Computed values

r²SCAN+D3(BJ) predicts that Br<sub>2</sub>C<sub>6</sub>F<sub>4</sub> in P2<sub>1</sub>/c has a density of 2.670 g/cm3, a ⟨d<sub>NN</sub>⟩ of 1.430 Å, a length of lattice vector a of 7.680 Å, a cell length b of 5.860 Å, a cell length c of 8.700 Å and a lattice angle β of the conventional cell of 102.1 deg. DFT-r2SCAN gives GaN<sub>4</sub> in C2/m a density of 4.418 g/cm3, a ⟨d<sub>NN</sub>⟩ of 1.418 Å, a length of lattice vector a of 7.536 Å, a cell length b of 3.075 Å, a cell length c of 5.116 Å and a lattice angle β of the conventional cell of 127.1 deg. DFT-PBEsol predicts that AlGd<sub>3</sub> in P4mm (remark: not the ground state) has a density of 7.907 g/cm3, a ⟨d<sub>NN</sub>⟩ of 3.317 Å, a length of lattice vector a of 4.717 Å, a cell length c of 4.708 Å and a first-shell ⟨d⟩ at the Gd site of 3.312 Å. DFT-r2SCAN gives Cs<sub>3</sub>In<sub>3</sub>P<sub>2</sub> in R-3m a density of 4.954 g/cm3, a ⟨d<sub>NN</sub>⟩ of 3.154 Å, a length of lattice vector a of 6.065 Å, a cell length c of 25.41 Å and a mean distance d<sub>avg</sub> of the 2 nearest atoms from the In site of 2.861 Å. DFT-r2SCAN gives Co<sub>4</sub>MnPt in P2/m a density of 10.93 g/cm3, a ⟨d<sub>NN</sub>⟩ of 2.475 Å, a length of lattice vector a of 4.395 Å, a cell length b of 2.668 Å, a cell length c of 6.297 Å and a lattice angle β of the conventional cell of 92.56 deg. Experiment gives Cu2SnTe3 (cubic, F-43m) a density of 6.23 g/cm³. DFT-r2SCAN predicts that Cu<sub>2</sub>SnTe<sub>3</sub> in Cmc2<sub>1</sub> has a density of 6.055 g/cm3, a ⟨d<sub>NN</sub>⟩ of 2.608 Å, a length of lattice vector a of 12.95 Å, a cell length b of 7.454 Å, a cell length c of 7.146 Å and a mean distance d<sub>avg</sub> of the 4 nearest atoms from the Cu site of 2.576 Å. DFT-r2SCAN gives Sr2BiNbO6 in C2/m a density of 6.423 g/cm3, a ⟨d<sub>NN</sub>⟩ of 2.131 Å, a length of lattice vector a of 10.15 Å, a cell length b of 5.919 Å, a cell length c of 5.982 Å and a lattice angle β of the conventional cell of 124.4 deg. DFT-r2SCAN gives N<sub>3</sub>RuTa<sub>2</sub> in P-6 a density of 12.33 g/cm3, a ⟨d<sub>NN</sub>⟩ of 2.054 Å, a length of lattice vector a of 5.153 Å, a cell length c of 2.959 Å and a mean distance d<sub>avg</sub> of the 6 nearest atoms from the Ru site of 2.211 Å. DFT-r2SCAN gives Lu<sub>3</sub>O in R-3c a density of 10.68 g/cm3, a ⟨d<sub>NN</sub>⟩ of 2.380 Å, a length of lattice vector a of 5.981 Å, a cell length c of 16.29 Å and a mean distance d<sub>avg</sub> of the 2 nearest atoms from the Lu site of 2.380 Å. DFT-PBEsol gives CdPbSSe in Cm a density of 7.498 g/cm3, a ⟨d<sub>NN</sub>⟩ of 2.770 Å, a length of lattice vector a of 13.41 Å, a cell length b of 4.081 Å, a cell length c of 7.088 Å and a lattice angle β of the conventional cell of 100.4 deg. DFT-r2SCAN gives Cu<sub>3</sub>Ta<sub>5</sub> in P4/mmm a density of 14.47 g/cm3, a ⟨d<sub>NN</sub>⟩ of 2.764 Å, a length of lattice vector a of 2.775 Å, a cell length c of 16.32 Å and a first-shell ⟨d⟩ at the Ta site of 2.915 Å. DFT-r2SCAN predicts that S<sub>2</sub>SeSn<sub>5</sub>Te<sub>2</sub> in I4mm has a density of 5.639 g/cm3, a ⟨d<sub>NN</sub>⟩ of 2.811 Å, a length of lattice vector a of 4.320 Å, a cell length c of 31.30 Å and a first-shell ⟨d⟩ at the Sn site of 3.015 Å. DFT-r2SCAN predicts that Mn<sub>2</sub>NSb in P-6m2 (remark: not the ground state) has a density of 6.813 g/cm3, a ⟨d<sub>NN</sub>⟩ of 2.372 Å, a length of lattice vector a of 3.114 Å, a cell length c of 7.130 Å and a mean distance d<sub>avg</sub> of the 12 nearest atoms from the Sb site of 3.027 Å. Experimentally, MnSb (hexagonal, P63/mmc) has a density of 6.9 g/cm³ (298 K). DFT-PBEsol predicts that MnSb in Cmcm has a density of 7.801 g/cm3, a ⟨d<sub>NN</sub>⟩ of 2.677 Å, a length of lattice vector a of 3.987 Å, a cell length b of 6.913 Å, a cell length c of 5.458 Å and a mean distance d<sub>avg</sub> of the 8 nearest atoms from the Sb site of 2.900 Å. In the lab, SrCu2GeS4 (trigonal) shows a density of 4 g/cm³ (directly measured, not X-ray). DFT-HSE06 gives SrCu2GeS4 in I-42m a density of 4.179 g/cm3, a ⟨d<sub>NN</sub>⟩ of 2.353 Å, a length of lattice vector a of 6.307 Å, a cell length c of 8.303 Å and a mean distance d<sub>avg</sub> of the 4 nearest atoms from the Sr site of 2.979 Å. DFT-r2SCAN gives Al<sub>2</sub>GaLa<sub>2</sub>Pb in P-6m2 a density of 6.425 g/cm3, a ⟨d<sub>NN</sub>⟩ of 2.856 Å, a length of lattice vector a of 4.497 Å, a cell length c of 8.983 Å and a mean distance d<sub>avg</sub> of the 3 nearest atoms from the Pb site of 2.596 Å. DFT-r2SCAN gives Mg3W2N6 in I4/mmm a density of 6.572 g/cm3, a ⟨d<sub>NN</sub>⟩ of 1.955 Å, a length of lattice vector a of 3.872 Å, a cell length c of 17.68 Å and a first-shell ⟨d⟩ at the Mg site of 2.366 Å. DFT-HSE06 predicts that Al<sub>2</sub>BaO<sub>6</sub>Pb in R-3 has a density of 5.577 g/cm3, a ⟨d<sub>NN</sub>⟩ of 2.005 Å, a length of lattice vector a of 5.186 Å, a cell length c of 18.96 Å and a mean distance d<sub>avg</sub> of the 3 nearest atoms from the Al site of 1.901 Å. DFT-r2SCAN predicts that Zr4Ni5Pt3Sn4 in P-43m has a density of 10.76 g/cm3, a ⟨d<sub>NN</sub>⟩ of 2.748 Å, a length of lattice vector a of 6.424 Å and a mean distance d<sub>avg</sub> of the 8 nearest atoms from the Pt site of 2.801 Å. DFT-r2SCAN gives BiCdGaSe in R3m a density of 6.412 g/cm3, a ⟨d<sub>NN</sub>⟩ of 2.593 Å, a length of lattice vector a of 4.417 Å, a cell length c of 21.62 Å and a mean distance d<sub>avg</sub> of the 4 nearest atoms from the Bi site of 2.753 Å. DFT-PBEsol predicts that B<sub>2</sub>SrTe<sub>4</sub> in I422 has a density of 5.381 g/cm3, a ⟨d<sub>NN</sub>⟩ of 2.442 Å, a length of lattice vector a of 7.961 Å, a cell length c of 6.033 Å and a mean distance d<sub>avg</sub> of the 8 nearest atoms from the Sr site of 3.376 Å. DFT-r2SCAN predicts that Sb<sub>2</sub>Sc<sub>3</sub>Te in P-3m1 has a density of 5.486 g/cm3, a ⟨d<sub>NN</sub>⟩ of 2.916 Å, a length of lattice vector a of 4.163 Å, a cell length c of 10.20 Å and a mean distance d<sub>avg</sub> of the 6 nearest atoms from the Sc site of 2.945 Å. DFT-r2SCAN predicts that As<sub>4</sub>Ca in P2<sub>1</sub>/c has a density of 4.135 g/cm3, a ⟨d<sub>NN</sub>⟩ of 2.526 Å, a length of lattice vector a of 5.803 Å, a cell length b of 5.617 Å, a cell length c of 8.456 Å and a lattice angle β of the conventional cell of 98.09 deg. DFT-HSE06 predicts that CaInLaTe<sub>3</sub> in Cmcm has a density of 4.640 g/cm3, a ⟨d<sub>NN</sub>⟩ of 3.104 Å, a length of lattice vector a of 4.655 Å, a cell length b of 16.25 Å, a cell length c of 12.80 Å and a mean distance d<sub>avg</sub> of the 4 nearest atoms from the Ca site of 3.081 Å. DFT-r2SCAN gives Sc5SeO4 in R-3m a density of 4.831 g/cm3, a ⟨d<sub>NN</sub>⟩ of 2.285 Å, a length of lattice vector a of 3.266 Å, a cell length c of 41.04 Å and a mean distance d<sub>avg</sub> of the 6 nearest atoms from the O site of 2.257 Å. DFT-r2SCAN predicts that MgTe<sub>8</sub>Zn<sub>7</sub> in I-42m has a density of 5.346 g/cm3, a ⟨d<sub>NN</sub>⟩ of 2.659 Å, a length of lattice vector a of 6.158 Å, a cell length c of 24.62 Å and a mean distance d<sub>avg</sub> of the 4 nearest atoms from the Zn site of 2.653 Å. DFT-r2SCAN gives Mg<sub>2</sub>P<sub>3</sub>Sb in Cmc2<sub>1</sub> a density of 2.927 g/cm3, a ⟨d<sub>NN</sub>⟩ of 2.482 Å, a length of lattice vector a of 12.43 Å, a cell length b of 7.159 Å, a cell length c of 6.713 Å and a mean distance d<sub>avg</sub> of the 4 nearest atoms from the P site of 2.530 Å. DFT-PBEsol gives Au3NiIn2 in P3m1 a density of 13.56 g/cm3, a ⟨d<sub>NN</sub>⟩ of 2.703 Å, a length of lattice vector a of 3.189 Å, a cell length c of 12.22 Å and a mean distance d<sub>avg</sub> of the 6 nearest atoms from the Ni site of 2.582 Å. DFT-r2SCAN gives ZrGe2 in P6222 a density of 7.243 g/cm3, a ⟨d<sub>NN</sub>⟩ of 2.785 Å, a length of lattice vector a of 5.147 Å, a cell length c of 7.089 Å and a mean distance d<sub>avg</sub> of the 10 nearest atoms from the Zr site of 2.902 Å. DFT-HSE06 predicts that BaBiMgO<sub>6</sub>Ta in F-43m has a density of 8.353 g/cm3, a ⟨d<sub>NN</sub>⟩ of 2.151 Å, a length of lattice vector a of 8.015 Å and a mean distance d<sub>avg</sub> of the 12 nearest atoms from the Bi site of 2.834 Å. DFT-r2SCAN predicts that AlO in P4<sub>1</sub>2<sub>1</sub>2 has a density of 2.357 g/cm3, a ⟨d<sub>NN</sub>⟩ of 1.772 Å, a length of lattice vector a of 5.241 Å, a cell length c of 8.821 Å and a mean distance d<sub>avg</sub> of the 3 nearest atoms from the Al site of 1.809 Å. DFT-PBEsol gives MgCu2F6 in P-31m a density of 4.428 g/cm3, a ⟨d<sub>NN</sub>⟩ of 2.024 Å, a length of lattice vector a of 5.107 Å, a cell length c of 4.407 Å and a mean distance d<sub>avg</sub> of the 6 nearest atoms from the Cu site of 2.024 Å.